α-cristobalite SiO2(101) surface with 4.9 single silanol groups per nm², band of the torsion of OH bonded to B (mixed with the torsion of OH bonded to Si; the higher in wavenumber of 2 such; one mode per cell) at the reacting site before the step B-O-H* + Hf(NMe2)4 → B-O-Hf(NMe2)3* + HNMe2 (earlier: BCl3 binds at O-H and loses Cl as HCl, then H2O replaces the grafted group's Cl with OH, releasing HCl (twice)), 1.6 nm² surface cell by rev-vdW-DF2 (remark: such values missed their lab check in r2SCAN+rVV10) → harmonic wavenumber 544 cm-1